According to r2SCAN+rVV10, an O atom (bonded to N of the surface; accepting an H bond from N) of reacted O3 (split into H2NO (with NH2 from the slab, with no bond to the surface) and O2 (on Si)) on (10-10)-oriented β-Si3N4 with surface concentrations of 4.5 × 10¹⁴ NH2/cm² and 4.5 × 10¹⁴ NH/cm² (coverage 0.76 × 10¹⁴ cm⁻²) (remark: other products may be lower) has an adsorbate–surface O–N bond length of 1.28 Å, a length of the hydrogen bond accepted from nitrogen, measured between H and the acceptor of 2.18 Å and a z coordinate relative to the highest non-hydrogen atom of the slab without adsorbate of 0.8 Å.